Computed values

(112̄0) Ti surface (P6/mmm), 6.9 Å film
functional: DFT-LDA
remark: doubtful: it includes the strain energy of another functional's geometry
surface energy γ: 2.36 J/m2
measured: Ti (P63/mmc): mean surface energy = 1.7 J/m²